First-principles data

## TiN(111) ending in a complete oxygen layer at the would-be nitrogen sites, with every third O atom bonded to H, full inhibitor layer of 3-hexyne (bound by hexyne + H* → C6H11*), inhibitor coverage 3.1 nm⁻² (molecules), 1.62 nm² cell
r2SCAN+rVV10 results
average C-O bond length to the surface: 1.41 Å
mean Q<sub>Bader</sub> of a molecule's largest adsorbed fragment: 0.61 e
change in surface dipole moment per simulation cell from the uninhibited surface (positive when its positive end faces outward): 0.02 e Å